Computed values

We ran LDA on calcium palladium germanide (CaPd2Ge2) in I4/mmm, no. 139 (on the lattice of CaCo2Ge2) and found that its D(E) averaged from about 0.2 eV below to about 0.2 eV above EF is 0.535 states/eV per atom.
When ZrGeO4 in P21/m (at 6 GPa) is calculated with r2SCAN, the theoretical direct gap Eg,dir is 4.455 eV.